Calculated properties

15R-ZnS (R3m) was studied in r2SCAN, static, by perturbation theory, where its powder's static d equals 5.98 pm/V and its static d for like polarisations in the best direction equals 11.46 pm/V.

beta-LiAlO2 was studied in r2SCAN, static, by perturbation theory, where its powder's static d equals 0.52 pm/V and its static d for like polarisations in the best direction equals 1.22 pm/V.

rhombohedral NaSnF3 (R3c) was studied in r2SCAN, static, by perturbation theory, where its powder's static d equals 1.39 pm/V and its static d for like polarisations in the best direction equals 2.57 pm/V.

Li2ICl (P3m1) was studied in r2SCAN, static, by perturbation theory, where its powder's static d equals 0.42 pm/V and its static d for like polarisations in the best direction equals 0.93 pm/V.

Within PBEsol, static, by perturbation theory, monoclinic PON (Cc) is found to have a powder's static d of 2.91 pm/V and a largest static d for like polarisations of 5.01 pm/V.

Within r2SCAN, static, by perturbation theory, monoclinic Rb2(IO3)(NO3) (Cm) is found to have a powder's static d of 5.00 pm/V and a largest static d for like polarisations of 7.83 pm/V.

tetragonal Li2CdSiTe4 (I-4) was studied in r2SCAN, static, by perturbation theory, where its powder's static d equals 32.31 pm/V and its largest static d for like polarisations equals 44.14 pm/V.

wurtzite LiBr (P63mc) was studied in r2SCAN, static, by perturbation theory, where its powder's static d equals 0.25 pm/V and its static d for like polarisations in the best direction equals 0.61 pm/V.

monoclinic RbSCN (Cm) was studied in r2SCAN, static, by perturbation theory, where its powder's static d equals 1.81 pm/V and its static d for like polarisations in the best direction equals 4.26 pm/V.

Within r2SCAN, static, by perturbation theory, trigonal RbZnSb3O6 (P3) is found to have a powder's static d of 7.20 pm/V and a static d for like polarisations in the best direction of 10.83 pm/V.

Within r2SCAN, static, by perturbation theory, NaNbMoO6 (P21) is found to have a powder's static d of 19.20 pm/V and a static d for like polarisations in the best direction of 31.10 pm/V.

Within r2SCAN, static, by perturbation theory, LiBe2H3I2 (P321) is found to have a powder's static d of 0.16 pm/V and a largest static d for like polarisations of 0.23 pm/V.

Within r2SCAN, static, by perturbation theory, orthorhombic BeSiN2 (Pna21) is found to have a powder's static d of 1.11 pm/V and a static d for like polarisations in the best direction of 1.36 pm/V.

Within r2SCAN, static, by perturbation theory, orthorhombic Bi2MoO6 (Aea2) is found to have a powder's static d of 7.81 pm/V and a static d for like polarisations in the best direction of 9.66 pm/V.

orthorhombic Ba2TiO4 (Fmm2) was studied in r2SCAN, static, by perturbation theory, where its powder's static d equals 3.77 pm/V and its static d for like polarisations in the best direction equals 6.37 pm/V.

rhombohedral NaTl2F3 (R3m) was studied in r2SCAN, static, by perturbation theory, where its powder's static d equals 4.61 pm/V and its largest static d for like polarisations equals 6.56 pm/V.